[MACE-MPA-0 (machine-learned potential)] trigonal Sn₃Si₈Ge (space group P31m): formation energy = 0.1 eV per atom
[SCAN] triclinic Sn₂HfGeO₈ (space group P-1) (remark: doubtful: it includes the strain energy of another functional's geometry): formation energy = -2.4 eV per atom
[PBE] cubic In₄Sb₃As (space group P-43m): formation energy = -0.2 eV per atom
[SevenNet-0 (machine-learned potential)] orthorhombic NiIrSi₂ (space group Pmm2): formation energy = -0.6 eV per atom
[PBE+D3(BJ)] trigonal GaAl₂In₃N₆ (space group P31m) (remark: doubtful: it includes the strain energy of another functional's geometry): formation energy = -0.4 eV per atom
[PBE] trigonal Sc₅YN₆ (space group P-3m1): formation energy = -1.9 eV per atom
[PBE+D4] cubic CuSe (copper(II) selenide) (space group F-43m): formation energy = -0.1 eV per atom; vs experiment: CuSe (α, P63/mmc): formation enthalpy -39.5 kJ/mol, or -0.205 eV/atom (298.15 K, direct synthesis calorimetry)
[PBE] TiNb5W2C4 (space group Pm) (remark: doubtful: it includes the strain energy of another functional's geometry): formation energy = -0.5 eV per atom
[PBE+D3(BJ)] monoclinic InYTe₂Cl₂ (space group Pc), 2D sheet, 1L: formation energy = -1.2 eV per atom
[WC] orthorhombic NbCrSe₄ (space group Pmn2₁), 2D sheet, 1L (remark: doubtful: it includes the strain energy of another functional's geometry): formation energy = -0.6 eV per atom
[PBE] orthorhombic SnSiO₄ (space group Pmn2₁) (remark: doubtful: it includes the strain energy of another functional's geometry): formation energy = -1.9 eV per atom
[SCAN] monoclinic Ga₃Al₃As₄Sb₂ (space group Cm) (remark: doubtful: it includes the strain energy of another functional's geometry): formation energy = -0.4 eV per atom
[PBE] cubic HfCaSrGeO₆ (space group F-43m): formation energy = -2.7 eV per atom
[PBE] orthorhombic Ti₂HfZrO₈ (space group C222): formation energy = -3.3 eV per atom
[PBE] HfTi2C3 (space group Immm) (remark: doubtful: it includes the strain energy of another functional's geometry): formation energy = -0.9 eV per atom
[rev-vdW-DF2] WMoS3Te (space group Pm), sheet, 1 layer: formation energy = -0.7 eV per atom
[PBEsol] CoCu2Au3In6 (space group P2/m): formation energy = 0.0 eV per atom
[PBEsol] trigonal Zn₂HgSeTe₂ (space group P3m1): formation energy = -0.3 eV per atom
[r2SCAN+rVV10] TaMoSe4 (space group Cm), sheet, 1 layer: formation energy = -0.8 eV per atom
[PET-MAD-S 1.6+D3(BJ) (machine-learned potential)] rock-salt silver chloride: formation energy = -0.7 eV per atom; vs experiment: formation enthalpy -127.07 kJ/mol, or -0.65849 eV/atom (298.15 K)
[PBE] Li2TaNbO6 (space group R3) (remark: doubtful: it includes the strain energy of another functional's geometry): formation energy = -2.7 eV per atom
[r2SCAN] rhombohedral Zn₃Mg₂O₅ (space group R3m) (remark: doubtful: it includes the strain energy of another functional's geometry): formation energy = -2.1 eV per atom
[MACE-MPA-0 (machine-learned potential)] cubic Sn₂Ni₃CoV₂ (space group Pn-3m): formation energy = -0.1 eV per atom
[PBE+D3(BJ)] monoclinic SnNbS₄ (space group P2/m): formation energy = -0.8 eV per atom
[PBE] orthorhombic CoCd₃SeS₃ (space group Amm2): formation energy = -0.4 eV per atom
[PBEsol] monoclinic NiCoPt₆Si₈ (space group Cm): formation energy = -0.7 eV per atom
[PBEsol] tetragonal Al₂RuNb (space group I-4m2): formation energy = -0.4 eV per atom
[PBEsol] monoclinic W₂InCuO₈ (space group C2/c): formation energy = -1.9 eV per atom
[PET-MAD-S 1.6 (machine-learned potential)] TaNbGa6 (space group C2/m): formation energy = -0.3 eV per atom
[PBEsol] monoclinic PtCo (space group P2/m): formation energy = 0.0 eV per atom; vs experiment: PtCo (P4/mmm): formation enthalpy -26.8 kJ/mol (ordered)
[LDA] orthorhombic SnAl₂O₅ (space group Cmcm): formation energy = -2.8 eV per atom
[PBEsol] orthorhombic V₂HfC₃ (space group Immm): formation energy = -0.5 eV per atom